crystal, symmetry, case, functional, remark, formation energy [eV/atom]
Sr3CaAu2O4Cl2, Pm, -, SevenNet-l3i5 (machine-learned potential), -, -2.12
Sr₃BeN₂O, P4/mmm, -, MACE-MPA-0 (machine-learned potential), -, -1.43
LaNi₄In₆, I4̄2m, -, HSE, doubtful: it includes the strain energy of another functional's geometry, -0.37
AgZnTe2, I-42d, -, PET-OMat-S (machine-learned potential), -, -0.20
TaNbC, P3m1, -, r²SCAN, -, -0.68
La₂PdAgGe₂, P6̄m2, -, WC, doubtful: it includes the strain energy of another functional's geometry, -0.77
Ag₃Pd₃InSb, Imm2, -, optB88-vdW, doubtful: it includes the strain energy of another functional's geometry, -0.16
Hf2ZrSnS8, Pm, "sheet, 1 layer", rev-vdW-DF2, -, -1.32
CsRbPtC₂, P3m1, -, r²SCAN, -, -0.21
Ge₂ZrF₈, C2/m, -, vdW-DF2, doubtful: it relaxed to a cell whose proportions differ from the given one's by over 8%, -3.15
SrPt₂CuSi₂, P3̄m1, -, mBEEF, doubtful: it includes the strain energy of another functional's geometry, -0.78
Ti4TaNbP2, Amm2, -, rev-vdW-DF2, doubtful: it includes the strain energy of another functional's geometry, -0.82